Calculated properties

HSE run on AlN, Ta_{Al} defect, net charge 0, S = 1 spin state, roughly trigonal (C_3v) finished: total spin population on the Al atoms = 0.26 electrons, total spin population on the N atoms = 0.44 electrons, total spin population on the Ta atoms = 1.30 electrons
r2SCAN+rVV10 with HSE06 band edges run on Mg3CdTe4 (P-43m), Sb on Cd's site, an ordered alloy, with the pure elements as reservoirs (remark: not checked against measurements) finished: energy of defect formation with the Fermi level at the gap centre = 2.17 eV, stable charge state q at midgap EF = 1 e
HSE06-D3(BJ)//r2SCAN+rVV10 run on pristine bixbyite In2O3(111), etch step SOCl2(g) → Cl (on 2 In) + SOCl (on 1 In and 1 O), with the surface's In-O parted (SOCl2 breaking its S-Cl bond), periodic slab with a lateral area of 1.78 nm² (remark: not checked against measurements) finished: intrinsic activation barrier (referenced to the adsorbed reactants) = 0.30 eV, saddle-point energy relative to the separated-reactant asymptote = -0.72 eV, activation energy of the reverse reaction = 2.35 eV
HSE run on monoclinic ZrO2, Ca_{Zr}-Cl_{O} pair, charge 0, spin 1/2, on the O site with 3 Zr at a mean 2.09 Å, about C1 symmetry, nucleus: Zr with 7 O at 2.06 to 2.24 Å, 2.22 Å from the atom with the most spin (remark: this charge is never the stable one; the isotropic part is numerically unsure by about 3 MHz; the isotropic part lacks core polarization) finished: ⁹¹Zr Fermi contact term A_iso = 8.70 MHz
DD-PBE0 on HSE06 geometries run on h-BN, B_{N}-O_{N} pair, at the measured lattice, charge 0, spin 1/2, about C1 symmetry, nucleus: N with 3 B at 1.44 to 1.45 Å, 3.25 Å from the atom with the most spin finished: ¹⁴N isotropic hyperfine coupling constant = 3.39 MHz, ¹⁴N anisotropic hyperfine constant b (A∥ = a + 2b) = 0.85 MHz, ¹⁴N quadrupole coupling constant e²qQ/h = -0.12 MHz, N↑ − N↓ in the atom's Voronoi cell = 0.017 electrons
binary-encounter-Bethe (BEB) theory on G0W0 levels//ωB97X-D3(BJ) run on gaseous BH2(OEt), name: ethoxyborane (remark: this method missed its lab check) finished: peak electron-impact total ionization cross section (TICS) = 9.82 Å²
PBE0-D3(BJ) on r2SCAN+rVV10 geometries run on non-crystalline Y2Si2O7, one H2 molecule, at one cell's bottleneck, in a ring of 3 Y and 3 O atoms, centred 1.86 Å from the nearest atom of the undisturbed glass, closest contact H to O 1.86 Å (remark: not checked against measurements; a learned potential made the glass; bonds of the glass change; a lower path may be missing) finished: bottleneck energy of the easiest permeation path through the glass, relative to the permeant in vacuum = 1.24 eV, migration barrier from the lowest-energy site to the highest saddle point on the most favorable path through the glass = 1.35 eV
HSE06 on r2SCAN geometries run on OH-bearing amorphous InGaZnO4 in reconstructed form, with OH exchanged for Br at 6.9 per nm², recoil ejection of InBr from the surface, outward normal kick, whole InBr moiety, anchored by 3 In-O and 2 In-Br bonds, In 1.83 Å below the highest atom, 1.16 nm² cell, 0 K (remark: not checked against measurements; a learned potential made the glass) finished: energy cost of removing a neutral InBr group with both fragment and surface held rigid = 6.70 eV
GGA-PBEsol run on single oxygen atom on the (100) face of palladium (remark: the same calculation in r2SCAN+rVV10 missed its lab check on barriers) finished: Ed (hopping, easiest direction) = 0.272 eV
r²SCAN run on amorphous In-Ga-O with In:Ga = 1:2, In atom (bonded to 6 O; 3.98 Å from the defect) at interstitial H (charge +1; as a hydroxyl; nearest metals Ga at 2.5 Å, In at 2.6 Å, Ga at 2.7 Å, Ga at 2.8 Å and In at 3.2 Å) (remark: such values missed their lab check, which had only other elements; a learned potential made the glass) finished: ¹¹⁵In nuclear quadrupole coupling constant (C_Q) = 354 MHz, asymmetry parameter η of the electric field gradient tensor = 0.26
HISS run on wurtzite GaN (P63mc), O on N's site next to S on N's site, net spin 1 μB at charge +1 and 0 μB at charge 0 (remark: one charge is never the lowest (negative U); the pair isn't bound at some charges; one vibration describes it poorly; such barriers missed their lab check, and real ones can be far lower) finished: classical barrier for electron capture at charge state +1 (configuration-coordinate diagram) = 0.08 eV, Marcus barrier for electron capture in charge state +1 = 0.05 eV, classical thermal barrier for hole capture from the 1D configuration-coordinate model, starting charge state 0 = 1.35 eV, nonradiative hole capture barrier in the Marcus approximation, charge state 0 before capture = 0.86 eV
HSE run on regular Si-Si bond with 2 added Cl in the interfacial region of nitrided SiO2 on Si(001), located in Si, interface 1 at a distance of 1.2 Å (remark: one site in one model; the defect moves or rebonds away from this site) finished: net spin moment, q = 0 = 0.00 μ_B